Calculated properties

ordered Rb0.75K0.25I (Cmmm) by r2SCANh → calculated direct band gap 5.001 eV
ordered BiTe0.5S1.5 (P1) by r2SCAN → V/N 30.9 Å3/atom
I2SeSr2 (P-3m1), in the unit cell of Sr2TeI2 by optB88-vdW → lowest optical phonon frequency at Γ (imaginary shown as negative) 42.89 cm^-1
CoGe2 (Pnnm), on the lattice of IrGe2 by PBEsol → N(E) within ~0.2 eV of EF 0.679 states/eV per atom, largest on-site spin moment 0.475 μB
Ti2Se3 (R-3c), +1% biaxial strain in the (0001) plane by GFN1-xTB (tight binding) (remark: without LO-TO splitting) → highest-frequency Γ mode without LO–TO splitting 258 cm^-1
Sr3Bi2S4Te2 (R-3m) by r2SCAN+D3(BJ) → E_form -1.56 eV/atom
MgPtSc (Cmcm) by MACE-MPA-0 (machine-learned potential) → lowest optical phonon frequency at Γ (imaginary shown as negative) 67.06 cm^-1
HfN2Ti2 (Immm), at 5 gigapascals by HSE06 → lowest optical phonon frequency at Γ (imaginary shown as negative) 161.1 cm^-1
ordered Mg0.25Cd0.75O (P-43m), ε_[110] = +1.5%, uniaxial by MACE-MPA-0+D3(BJ) (machine-learned potential) (remark: without LO-TO splitting) → highest-frequency Γ mode without LO–TO splitting 494 cm^-1
Rh3Ti (Pm-3m), ε_[111] = +1.5%, uniaxial by HSE06 → calculated energy band gap 0.00 eV; vs expt.: unstrained Rh3Ti (Pm-3m): band gap = 0 eV (a metal, no gap)
CaNbO3 (I4/mcm) by PBEsol → V/N 12.2 Å3/atom
Sc3In3Ga2N8 (P2/m) by r2SCAN → unit-cell edge length a 5.481 angstrom, b 6.375 angstrom, lattice constant c 5.545 angstrom, density ρ 6.661 g/cm^3, average nearest-neighbor distance ⟨dNN⟩ 2.212 angstrom, β (conventional cell) 109.9 degrees
AuNbTaTi (P4mm) by SOGGA11 → calculated energy band gap 0.00 eV
GaInPSb (P222_1), in the unit cell of InGaPAs by HSE06 → calculated direct band gap 0.761 eV
gamma′-NNi4, +2.4% biaxial (001) strain at constant perpendicular cell length by HSE06 (remark: without LO-TO splitting) → highest-frequency Γ mode without LO–TO splitting 637 cm^-1
AlPSSn (P3m1) by optB88-vdW (remark: without LO-TO splitting) → highest-frequency Γ mode without LO–TO splitting 366 cm^-1
A15 AuTa3 (Pm-3n) by HSE06 → N(E) within ~0.2 eV of EF 1.091 states/eV per atom
Ag4S4Ti (I-42m) by PBEsol → elastic tensor component C33 55.76 GPa, elastic tensor component C44 7.57 GPa, highest zone-center phonon frequency of the computed cell 387.1 cm^-1, polycrystalline Poisson's ratio ν (Hill average) 0.381, speed of sound (longitudinal, polycrystalline) 3.779 km s⁻¹, transverse elastic wave velocity in the polycrystal 1.655 km s⁻¹
HfHgI6 (R-3) by LDA → Debye characteristic temperature from elastic data 145.4 K
β-Ga2O3, (010) plane strained biaxially by +1.5% by r2SCAN → lowest optical phonon frequency at Γ (imaginary shown as negative) 110.2 cm^-1, ε∞ (isotropic average) 3.812, static refractive index n(0) averaged over directions 1.952; vs expt.: unstrained Ga2O3 (β, C2/m): electronic permittivity = 3.53, refractive index = 1.95 (at 589 nm)
C3HfNbTi (I4mm) by PBEsol → V/N 11.1 Å3/atom
LiZrCu4 (F-43m) by HSE06 → V/N 14.2 Å3/atom
CsF6I (R-3m) by HSE06 → calculated direct band gap 5.335 eV
CGe2Si2Ta (Imm2) by PBEsol → N(E) within ~0.2 eV of EF 0.324 states/eV per atom, Hill shear modulus 32.94 GPa, modulus of elasticity (Hill average) 89.96 GPa, polycrystalline Poisson's ratio ν (Hill average) 0.365, speed of sound (longitudinal, polycrystalline) 4.990 km s⁻¹, transverse elastic wave velocity in the polycrystal 2.298 km s⁻¹
AgSSeY (Cmm2) by r2SCAN+SOC → E_form -1.51 eV/atom
WMo2Re (P4/mmm) by LDA → E_form 0.06 eV/atom
Mn2As (P4/nmm), +1% uniaxial strain along [100] by HSE06 → calculated energy band gap 0.00 eV
AuBa4 (Pm-3m) by r2SCAN → E_form -0.34 eV/atom
Au4Br3FSe4 (P1) by HSE06 → calculated energy band gap 1.30 eV
Ga4NAs3 (Pmm2) by PBEsol+D3(BJ)+SOC → N(E) within ~0.2 eV of EF 0.031 states/eV per atom
CdLa2Pt2 (C2/m) by PET-MAD-S 1.6 (machine-learned potential) → highest zone-center phonon frequency of the computed cell 146.9 cm^-1
Au3S2Te2V (Cmm2) by PBEsol → electron effective mass m* 1.56 m₀